DFT-PBEsol predicts that In5GaAs6 in P-4m2 has a formation energy per atom of -0.20 eV atom⁻¹.